Simulation summary

GeSiCSn (space group P3m1, No. 156), neutral tin vacancy defect (VSn), 36-atom cell by GGA-PBEsol -> density of states within about 0.4 eV of the Fermi level 0.203 states/eV per atom
BaSrZr2O6 (barium strontium zirconium oxide) (space group Fm-3m, No. 225) by MACE-MPA-0 (machine-learned potential) -> volume 15.1 Å³/atom
CdZn5S3Se3 (space group P3m1) by r²SCAN -> energy of formation -0.86 eV/atom
LaB12 (lanthanum boride) (space group Fm-3m, No. 225), (001) surface, 3.8 Å film by GGA-PBE -> surface energy 3.14 J/m2
HfTaC2 (hafnium tantalum carbide) (space group R-3m, No. 166), (10-10) surface, 4.6 Å film by GGA-PBE -> calculated band gap 0.00 eV
ordered InP0.5As0.5 (space group R3m, No. 160), (11-20) surface, 8.6 Å film by HSE -> ionization energy 5.46 eV
ordered Hf0.5Zr0.5N (space group P-6m2, No. 187), (11-20) surface, 9.4 Å film by GGA-PBEsol -> density of states within about 0.2 eV of the Fermi level 0.515 states/eV per atom
W2CrMoO12 (tungsten chromium molybdenum oxide) (space group Pmm2, No. 25) by MACE-MPA-0 (machine-learned potential) -> highest zone-centre vibration of the computed cell 1062 cm⁻¹
AuZn (space group P63/mmc), (10-10) surface, 6.8 Å film by rev-vdW-DF2 -> work function 4.42 eV
Ga3AlO6 (space group R3) by GGA-PBE -> density 5.676 g/cm³, mean distance to the nearest neighbour 1.925 Å, lattice constant a 4.995 Å, lattice constant c 13.49 Å, mean distance from Ga to its 6 nearest neighbours 2.027 Å
TlInS2-III (space group P63/mmc, No. 194), (11-20) surface, 3.8 Å film by GGA-PBEsol -> electron affinity 3.73 eV
MgSb2 (magnesium antimonide) (space group P21/m, No. 11), (010) surface, 4.0 Å film by GGA-PBE (remark: doubtful: it includes the strain energy of another functional's geometry) -> surface energy 0.36 J/m2